First-principles data

Q: What does ωB97M-V//ωB97X-D3(BJ) give for the dissociative attachment process e + BF2Cl → Cl⁻ + BF2 in the gas phase (remark: not checked against measurements)?
A: The thermochemical reaction threshold ΔE(0 K) is 1.73 eV.

Task: estimate the CCSD(T)//ωB97X-D3(BJ) result for the gas-phase ion-pair formation e⁻ + SiH2(SH) → SiH2⁺ + SH⁻ + e⁻ (remark: not checked against measurements).
Answer: thermochemical reaction threshold ΔE(0 K) 9.65 eV

Task: estimate the B2GP-PLYP-D3(BJ)//ωB97X-D3(BJ) result for NH2⁻ formation from Y(NH2)3 by gas-phase DEA with loss of neutral Y(NH2)2 (remark: not checked against measurements).
Answer: thermochemical reaction threshold ΔE(0 K) 3.48 eV

Task: estimate the ωB97M-V//ωB97X-D3(BJ) result for electron-impact ion-pair formation from gas-phase C2F5CH2OH producing C2F5⁻ and CH2OH⁺ (parent molecule: 2,2,3,3,3-pentafluoro-1-propanol) (remark: not checked against measurements).
Answer: thermochemical reaction threshold ΔE(0 K) 9.48 eV